Computed values

According to PBEsol, CaNiOS [Cmc21] has a volume of 15.3 Å³/atom.